Calculated properties

W (Im-3m) (in tension along [221], other stresses relaxed) was studied in r2SCAN, where its distance between the W-W neighbours that the load stretches most (at 27.5% tensile strain) equals 3.484 Å and its distance between the W-W neighbours that the load stretches most (at 30% tensile strain) equals 3.557 Å.